Computed values

Calculations on triclinic Bi$_{14}$MoO$_{24}$ (space group P1, #1) with r2SCAN yield an averaged LO-phonon energy E$_{LO}$ of 43 meV.
With r2SCAN+rVV10, we obtain for hexagonal ordered W$_{0.75}$Mo$_{0.25}$Te$_{1.5}$Se$_{0.5}$ (space group P$\bar{6}$m2, #187) (T/K = 300) a frequency at 50% cumulative lattice thermal conductivity of 50 cm-1 and a frequency at 90% cumulative lattice thermal conductivity of 95 cm-1.
Calculations on trigonal Ba$_{4}$SrMn$_{2}$O$_{9}$ (space group P321, #150) with r2SCAN+U and HSE06 yield a maximum thickness-shear electromechanical coupling coefficient k² of 0.4 %, a largest effective e$_{31}$ of a substrate-clamped film of 0.22 C/m2 and a highest piezoelectric harvester figure of merit of 0.36 GPa.
With r2SCAN, we obtain for half-Heusler ZrCoBi a calculated bandgap of 1.1 eV.
With HSE06 + spin-orbit coupling, we obtain for holes in the valence band of orthorhombic BaNiC$_{2}$ (space group Amm2, #38) a thermopower at 600 K for a doping level of 1e+18 cm⁻³ of 592 μV K⁻¹, a thermopower at 600 K for a doping level of 1e+19 cm⁻³ of 406 μV K⁻¹, a thermopower at 600 K for a doping level of 1e+20 cm⁻³ of 224 μV K⁻¹ and a thermopower at 600 K for a doping level of 1e+21 cm⁻³ of 97 μV K⁻¹.
Calculations on trigonal LaMgCuP$_{2}$ (space group P3m1, #156) with r2SCAN yield a maximum longitudinal piezoelectric stress coefficient of 1.06 C/m2, a largest longitudinal piezoelectric modulus d of 11.1 pC/N, a maximum shear piezoelectric response d$_{shear}$ of 16.4 pC/N, an absolute value of the hydrostatic piezoelectric modulus d$_{h}$ of 3.0 pC/N, a maximum longitudinal g coefficient of 54.5 mV m/N and a square of the maximum thickness-mode electromechanical coupling factor of 4.3 %.
With r2SCAN, we obtain for cubic Y$_{3}$Sb$_{5}$O$_{12}$ (space group I$\bar{4}$3m, #217) an average self-force constant of Y of 219 N/m, an average self-force constant of Sb of 313 N/m and an average self-force constant of O of 185 N/m.
Calculations on CuPt-ordered Ga$_{0.5}$Al$_{0.5}$As (space group R3m, #160) with r2SCAN yield a bandgap temperature coefficient dE_g/dT at room temperature of -0.42 meV/K, a zero-point renormalization of the band gap of -76 meV, an E$_{g}$(300 K) − E$_{g}$(static lattice) of -159 meV, a band gap shift ΔE$_{g}$ at room temperature relative to 0 K of -83 meV and an orientationally averaged clamped-ion permittivity of 9.80.